orthorhombic CoGe (Pnma) by r2SCAN+U and PBEsol+U → electronic permittivity 31.6, ionic permittivity 13.1, refractive index 5.62, birefringence 0.774, reflectance below the gap 0.487, electronic polarisability 5.96 Å³ per formula unit
Bi2O2(TeO3) (Aem2) by r2SCAN and r2SCAN+rVV10 → largest Pockels coefficient 2.91 pm/V, largest n3r 32.7 pm/V, largest n3r over the permittivity along the field 1.36 pm/V
orthorhombic Ti5Si4 (Pnma) by DFT-r2SCAN → mean linear thermal expansion (1000 K) 9.6 ppm/K, mean linear thermal expansion (1300 K) 9.8 ppm/K
chalcopyrite MgSiP2, holes by HSE06 with spin–orbit coupling → Seebeck coefficient at 300 K (doping 1e+18 per cm³) 416 μV/K, Seebeck coefficient at 300 K (doping 1e+19 per cm³) 236 μV/K, Seebeck coefficient at 300 K (doping 1e+20 per cm³) 145 μV/K, Seebeck coefficient at 300 K (doping 1e+21 per cm³) 96 μV/K
CdI2-type CoO2, temperature: 300 K by r2SCAN+U+rVV10 → median speed (heat carriers along the best direction) 4.3 km/s, median lifetime (heat carriers along the best direction) 18 ps
hexagonal CrBeEr3S7 (P63), temperature: 300 K by DFT-r2SCAN → lattice thermal conductivity (a) 1.2 W/(m K), lattice thermal conductivity (b) 1.2 W/(m K), lattice thermal conductivity (c) 2.7 W/(m K)
hexagonal SnNaN (P63mc), temperature: 300 K by r2SCAN+rVV10 → lattice thermal conductivity within one 100 nm grain (a) 14 W/(m K), lattice thermal conductivity within one 100 nm grain (b) 14 W/(m K), lattice thermal conductivity within one 100 nm grain (c) 2.2 W/(m K)
orthorhombic PdSi by DFT-r2SCAN → resistivity at 300 K (a) 12 μΩ cm, resistivity at 300 K (b) 17 μΩ cm, resistivity at 300 K (c) 16 μΩ cm [measured: resistivity 20 μΩ cm]